Re4FeAlB2 [P-6m2] by r²SCAN -> magnetization allowing for noncollinear spins 0.00 T, stabilization energy of the lowest collinear or noncollinear state relative to the ferromagnet 224 meV per magnetic atom
Cu7Fe10TcO24 [C2/m] by r²SCAN -> formation energy from the elements -1.3 eV atom⁻¹